r²SCAN run on MnCoAl4 (space group F222) finished: total magnetic moment per atom = 0.0 μB/atom
HSE06+D3 run on NbBrCl (space group P-1) finished: total magnetic moment per atom = 0.0 μB/atom
HSE06+D3 run on Pb2HfO6 (space group P42/mnm) finished: total magnetic moment per atom = 0.0 μB/atom
r²SCAN run on K3Na2AlO4 (space group P1) finished: total magnetic moment per atom = 0.0 μB/atom